PtPd3Te5Se3 (space group P1) by r2SCAN+D3(BJ) → average DOS within approximately ±0.4 eV of the Fermi level 0.418 states/eV per atom, mixing energy relative to PtPd3Te8 and PtPd3Se8 in the C2/m structure 4.962 meV atom⁻¹
Ti2Pt9Ge (space group P4/mmm), neutral Pt monovacancy (site 1 of 4), 24-atom cell by DFT-r2SCAN (remark: doubtful: the average over energy may be far from the value at the Fermi level itself, and can even change the other way) → average DOS within approximately ±0.4 eV of the Fermi level 0.472 states/eV per atom
MgSc2In (space group P4/mmm), Cd replacing In, 1 in 8 by r2SCAN+SOC (remark: doubtful: the average over energy may be far from the value at the Fermi level itself, and can even change the other way) → average DOS within approximately ±0.4 eV of the Fermi level 0.802 states/eV per atom
Mg4LaGa3 (space group P4/mmm), neutral Ga monovacancy (9-fold site), 32-atom cell by OFR2 → average DOS within approximately ±0.4 eV of the Fermi level 0.400 states/eV per atom
MnAu5In (space group P4/mmm), Mg substituting for In, 1 in 4 by r2SCAN+rVV10 → average DOS within approximately ±0.4 eV of the Fermi level 0.372 states/eV per atom, spin polarization near EF -15.12 %, net magnetic moment of the simulation cell (spin only) 18.44 Bohr magnetons, highest spin magnetic moment among all atomic sites 4.458 Bohr magnetons
La2ZnGa2 (space group C2/m), neutral interstitial Ga, 30-atom cell by DFT (LDA) → average DOS within approximately ±0.4 eV of the Fermi level 0.678 states/eV per atom
ZrMnGa5 (space group P4/mmm), Pb replacing Ga (12-fold site), 1 in 20 by DFT-r2SCAN → average DOS within approximately ±0.4 eV of the Fermi level 0.437 states/eV per atom, spin polarization near EF -11.53 %, highest spin magnetic moment among all atomic sites 2.849 Bohr magnetons
gersdorffite-P213 (nickel arsenide sulfide), neutral S-on-As antisite defect, 24-atom cell by DFT-r2SCAN → average DOS within approximately ±0.4 eV of the Fermi level 0.522 states/eV per atom